[AM05] α-Fe2O3 [R-3c]: net magnetic moment μ = 1.5 μ_B/atom; vs measured: saturation moment per atom 0.002 μB (α (hematite), in a saturating field, along perpendicular to [111], weak ferromagnetic moment of canted antiferromagnet)
[r2SCAN] Hf2Au3Cu, film with its surfaces parallel to the (110) planes, ~7 Å thick, outermost Au replaced by Hg (remark: doubtful: the run may have ended in a false, metastable or unconverged electronic or spin state): net magnetic moment μ = 0.2 μ_B/atom
[rVV10] fluorite-type neptunium dihydride (111), film thickness 8.9 Å (remark: not the ground state): net magnetic moment μ = 1.3 μ_B/atom
[PBEsol] tetragonal Zr2VMnGe2 (001) [P-4m2, tetragonal], film thickness 21.2 Å (remark: doubtful): net magnetic moment μ = 0.3 μ_B/atom
[r2SCAN] monoclinic Fe2CoPdNi2 (100) [C2/m, monoclinic], film thickness 15.1 Å: net magnetic moment μ = 1.6 μ_B/atom
[HISS] trigonal Fe2Co3Pd3 (11-20) [P3m1, trigonal], film thickness 6.6 Å: net magnetic moment μ = 1.7 μ_B/atom
[HSE06] hexagonal Cr4GeC2As (11-20) [P-6m2, hexagonal], film thickness 7.3 Å: net magnetic moment μ = 1.2 μ_B/atom
[HISS] double perovskite strontium cobalt tungstate [I4/m, tetragonal] (remark: not the ground state): net magnetic moment μ = 0.3 μ_B/atom
[r²SCAN+rVV10] tetragonal CoNiCu3Al5 [P4mm, tetragonal]: net magnetic moment μ = 0.1 μ_B/atom
[PBEsol+SOC] hexagonal Fe2Mo (10-10) [P63/mmc, hexagonal], film thickness 4.0 Å: net magnetic moment μ = 1.2 μ_B/atom
[PBEsol] NiCo3B2 [Fmm2]: net magnetic moment μ = 0.4 μ_B/atom
[LDA] Sr2CoPtO6, film with its surfaces parallel to the (100) planes, ~8 Å thick, outermost O replaced by S: net magnetic moment μ = 0.3 μ_B/atom